Simulation summary

Crystal, Space group, Case, Functional, Remark, Result
Nb2Co12P7, P-6, -, DFT (r2SCAN), -, electronic DOS in a window of about ±0.4 eV centered on the Fermi energy 0.478 states/eV per atom; spin polarisation near the Fermi level -3.50 %; maximum local spin moment 1.203 μ_B
Be2Hf(11-20) surface, P6/mmm, d_slab = 15.1 Å, hybrid DFT (HSE06), -, theoretical electronic band gap 0.00 eV
trirutile NiTa2O6(1 0 0) surface, -, d_slab = 4.7 Å, HSE12s, -, VBM depth below vacuum 9.24 eV
Ta2CrCo3, R-3m, "Ni_Co, 1 out of 12", hybrid DFT (HSE06), -, substitution energy E_sub -0.33 eV
CdInPSe, R3m, "(11-20) surface, 8.4 Å film", r²SCAN+D4, -, VBM depth below vacuum 5.74 eV
rock-salt ZrN, Fm-3m, "Ca_Zr, 1 out of 27", hybrid DFT (HSE06), -, electronic DOS in a window of about ±0.4 eV centered on the Fermi energy 0.245 states/eV per atom
Hf2MoSi2, P4/mbm, -, TM, doubtful: it includes the strain energy of another functional's geometry, E_f -0.91 eV atom⁻¹
Ta2WMoC4, P3m1, "neutral V_C (next to 3 Mo and 3 Ta), 32-atom simulation cell", hybrid DFT (HSE06), -, electronic DOS in a window of about ±0.4 eV centered on the Fermi energy 0.305 states/eV per atom
RbIn4, I4/mmm, -, r²SCAN+SOC, -, electronic DOS in a window of about ±0.4 eV centered on the Fermi energy 0.334 states/eV per atom
Ca3N2(1 0 0) surface, C2/m, d_slab = 4.9 Å, DFT-PBEsol, -, specific surface energy 0.92 J m-2
BeHg2Te3(1 0 0) surface, Cmc21, d_slab = 19.6 Å, DFT-PBEsol, -, specific surface energy 0.16 J m-2
A15 Ta3Sn, -, "Cd_Sn, x_Cd = 12.5%", SG4, -, electronic DOS in a window of about ±0.4 eV centered on the Fermi energy 1.037 states/eV per atom
InAl2As3, Pmn21, "(100) surface, 8.2 Å film", MS0, -, VBM depth below vacuum 5.49 eV
Au2Cu3InSn6, R-3, "neutral V_Cu (next to 1 Au, 1 In and 6 Sn), 24-atom simulation cell", r²SCAN+SOC, -, electronic DOS in a window of about ±0.4 eV centered on the Fermi energy 0.378 states/eV per atom
AgTaCl6, R-3, "Ni_Ag, 1 out of 4", DD-r²SCANH, -, theoretical largest spacing between adjacent energy levels near the Fermi level 2.995 eV; theoretical energy gap between occupied and unoccupied states 0.000 eV; cell spin magnetic moment 1 μ_B; maximum local spin moment 1.683 μ_B
Y4RuPt3(1 1 0) surface, P4/mmm, d_slab = 7.3 Å, PET-OMat-S (machine-learned potential), -, specific surface energy 1.12 J m-2
ScInN2, Pmc21, "Sn_Sc, 1 out of 8", hybrid DFT (HSE06), -, theoretical largest spacing between adjacent energy levels near the Fermi level 2.445 eV; theoretical energy gap between occupied and unoccupied states 0.000 eV
Co3Al, Fm-3m, "Cu_Co (next to 4 Al and 4 Co), 1 out of 24", hybrid DFT (HSE06), -, electronic DOS in a window of about ±0.4 eV centered on the Fermi energy 0.364 states/eV per atom; spin polarisation near the Fermi level -39.72 %; cell spin magnetic moment 40.66 μ_B; maximum local spin moment 2.331 μ_B
Hf4GaSi, I422, -, OFR2, -, E_f -0.60 eV atom⁻¹
ScNi2B, P3212, "Pd_Ni, 1 out of 18", hybrid DFT (HSE06), -, theoretical energy gap between occupied and unoccupied states 0.000 eV
Be5Zn5S8Te2, Cm, "neutral Zn_Be (site 3 of 5), vs. pure elements, 40 atoms/cell", DFT (r2SCAN), -, defect formation energy 0.29 eV
Ti3NbC2N2, R3m, "P_C (next to 6 Ti), 1 out of 8", hybrid DFT (HSE06), -, electronic DOS in a window of about ±0.4 eV centered on the Fermi energy 0.272 states/eV per atom
Hf3ZnGa3, C2/m, "Ge substituting for Ga (next to 1 Ga, 5 Hf and 3 Zn), 1 in 18", DFT (LDA), -, electronic DOS in a window of about ±0.4 eV centered on the Fermi energy 0.501 states/eV per atom
Sr4Zn4BiAs3F4, I4mm, -, hybrid DFT (HSE06), -, excess enthalpy over a mechanical mixture of P4/nmm SrZnBiF and P4/nmm SrZnAsF 13.35 meV per atom